Simulation summary

Formula; Space group; Method; Result
Ca2Rh4ZnAs3; P-4m2; DFT-r2SCAN; "Ca-site V_zz 0.72 ×10²¹ V/m²; EFG asymmetry parameter η at the Ca site 0.26; absolute value of the nuclear quadrupole coupling constant of calcium 0.708 MHz; highest-frequency Ca NQR line 0.151 MHz; Zn-site V_zz 0.45 ×10²¹ V/m²; EFG asymmetry parameter η at the Zn site 0.00"
TlVPS₅; C2/m; DFT-r2SCAN; "P-site V_zz -2.06 ×10²¹ V/m²; EFG asymmetry parameter η at the P site 0.62"
Ba₂Pd₅P; I4mm; DFT-r2SCAN; "Ba-site V_zz 15.5 ×10²¹ V/m²; EFG asymmetry parameter η at the Ba site 0.41; absolute value of the nuclear quadrupole coupling constant of barium 88.2 MHz; highest-frequency Ba NQR line 45.4 MHz; P-site V_zz -0.25 ×10²¹ V/m²; EFG asymmetry parameter η at the P site 0.00"
BaPdCuSi₂; I4̄m2; DFT-r2SCAN; "Ba-site V_zz -0.77 ×10²¹ V/m²; EFG asymmetry parameter η at the Ba site 0.00; absolute value of the nuclear quadrupole coupling constant of barium 4.37 MHz; highest-frequency Ba NQR line 2.18 MHz; Pd-site V_zz 4.95 ×10²¹ V/m²; EFG asymmetry parameter η at the Pd site 0.00"
Tl₂ReCl₅F; I4mm; r²SCAN+rVV10; "F-site V_zz 10.7 ×10²¹ V/m²; EFG asymmetry parameter η at the F site 0.00"
Ni₄PdCu; C2/m; DFT-r2SCAN; "Pd-site V_zz -1.90 ×10²¹ V/m²; EFG asymmetry parameter η at the Pd site 0.26; absolute value of the nuclear quadrupole coupling constant of palladium 30.4 MHz; highest-frequency Pd NQR line 8.99 MHz; Cu-site V_zz -1.10 ×10²¹ V/m²; EFG asymmetry parameter η at the Cu site 0.24"
Y3Ru2Au; P4/mmm; DFT-r2SCAN; "Ru-site V_zz 3.35 ×10²¹ V/m²; EFG asymmetry parameter η at the Ru site 0.00; absolute value of the nuclear quadrupole coupling constant of ruthenium 37.3 MHz; highest-frequency Ru NQR line 11.2 MHz"
La₂Cu₅Zn; Cmcm; DFT-r2SCAN; "Zn-site V_zz 5.41 ×10²¹ V/m²; EFG asymmetry parameter η at the Zn site 0.27; absolute value of the nuclear quadrupole coupling constant of zinc 16.0 MHz; highest-frequency Zn NQR line 4.72 MHz"
Y₂Ir₃Ga₉; Cmcm; DFT-r2SCAN; "Y-site V_zz 0.53 ×10²¹ V/m²; EFG asymmetry parameter η at the Y site 0.52"
NbTe₂; Fmm2; r²SCAN+rVV10; "Nb-site V_zz -7.66 ×10²¹ V/m²; EFG asymmetry parameter η at the Nb site 0.01; absolute value of the nuclear quadrupole coupling constant of niobium 59.3 MHz; highest-frequency Nb NQR line 9.88 MHz; Te-site V_zz -11.1 ×10²¹ V/m²; EFG asymmetry parameter η at the Te site 0.02"
filled beta-Mn-type Mo₃Rh₂N; -; DFT-r2SCAN; "N-site V_zz 0.49 ×10²¹ V/m²; EFG asymmetry parameter η at the N site 0.00; absolute value of the nuclear quadrupole coupling constant of nitrogen 0.242 MHz; highest-frequency N NQR line 0.181 MHz"
CsKNbSe₂S; C2/m; r²SCAN+rVV10; "S-site V_zz -2.42 ×10²¹ V/m²; EFG asymmetry parameter η at the S site 0.14; absolute value of the nuclear quadrupole coupling constant of sulfur 4.05 MHz; highest-frequency S NQR line 2.03 MHz"
Ca₃PI₃; P2₁/m; r²SCAN+rVV10; "P-site V_zz 0.53 ×10²¹ V/m²; EFG asymmetry parameter η at the P site 0.23"
Cs₃Np₂Cl₉; R3̄c; r²SCAN+U; "Cs-site V_zz -3.16 ×10²¹ V/m²; EFG asymmetry parameter η at the Cs site 0.11; absolute value of the nuclear quadrupole coupling constant of cesium 0.262 MHz; highest-frequency Cs NQR line 0.056 MHz"
SrSe₃; P4̄2₁m; r²SCAN+rVV10; "Sr-site V_zz -1.17 ×10²¹ V/m²; EFG asymmetry parameter η at the Sr site 0.00; absolute value of the nuclear quadrupole coupling constant of strontium 8.60 MHz; highest-frequency Sr NQR line 1.43 MHz"
W₆Mo₃Cr; P2₁/m; DFT-r2SCAN; "Cr-site V_zz -0.83 ×10²¹ V/m²; EFG asymmetry parameter η at the Cr site 0.22; absolute value of the nuclear quadrupole coupling constant of chromium 3.00 MHz; highest-frequency Cr NQR line 1.51 MHz"